Simulation summary

r2SCAN+U predicts that triclinic lithium manganese titanium oxide (Li4Mn3Ti2O10) (P-1, no. 2) has a maximum magnetic moment on an individual atom of 4.09 μ_B and an energy of the lowest non-ferromagnetic order relative to the ferromagnetic state of -22 meV per magnetic atom.